CeFeCoGe2 (I-4m2), +2% biaxial strain in the (001) plane, other dimensions held by PBEsol (remark: doubtful) -> N(E) within ~0.2 eV of E_F 1.292 states/eV per atom, E_strain 12.61 meV per atom
tetragonal BaCuRuAs2 (I-4m2, tetragonal), +3% uniaxial strain along [001], other dimensions held by PBEsol -> N(E) within ~0.2 eV of E_F 0.759 states/eV per atom
Hf2TiSe6, sheet, -1% uniaxial strain in its plane, at right angles to a shortest lattice vector by LDA (remark: doubtful) -> N(E) within ~0.2 eV of E_F 0.154 states/eV per atom
Ag4VO4 (I-4), -0.5% biaxial strain in the (100) plane by PBEsol (remark: doubtful) -> N(E) within ~0.2 eV of E_F 0.229 states/eV per atom
titanium nitride, on the lattice of HfN by LDA+SOC -> N(E) within ~0.2 eV of E_F 0.540 states/eV per atom, mean Fermi velocity ⟨v_F⟩ 5.800 10⁵ m/s
cubic InBSF4 (F-43m, cubic), on the lattice of InBSeF4 by LDA (remark: doubtful) -> N(E) within ~0.2 eV of E_F 0.081 states/eV per atom
rhombohedral CoPSe3 (R-3, rhombohedral), at 8 GPa by r2SCAN -> N(E) within ~0.2 eV of E_F 0.395 states/eV per atom
rhombohedral Sn2Si3CGe4 (R3m, rhombohedral), +1.5% biaxial strain in the (0001) plane by PBE -> N(E) within ~0.2 eV of E_F 0.087 states/eV per atom, E_strain 4.700 meV per atom, mean biaxial stress (tension positive) 2.293 GPa
trigonal VSn2Se6 (P-3m1, trigonal), +2.25% shear strain between [11-20] and [0001] by LDA -> N(E) within ~0.2 eV of E_F 0.392 states/eV per atom, spin polarisation in the vicinity of the Fermi level 69.41 %, largest single-site spin moment (m_max) 1.514 μB
YNi2B2C (I4/mmm), +1.5% biaxial strain in the (110) plane by PBEsol -> N(E) within ~0.2 eV of E_F 0.485 states/eV per atom, E_strain 5.722 meV per atom, mean biaxial stress (tension positive) 5.676 GPa
orthorhombic Ni6In2BiSb (Pmm2, orthorhombic), -1% biaxial strain in the (100) plane by r2SCAN -> N(E) within ~0.2 eV of E_F 0.542 states/eV per atom, E_strain 1.924 meV per atom, mean biaxial stress (tension positive) -2.010 GPa
orthorhombic W2MoSi6 (Fmmm, orthorhombic), +0.8% uniaxial strain along [010] by PBE (remark: doubtful) -> N(E) within ~0.2 eV of E_F 0.093 states/eV per atom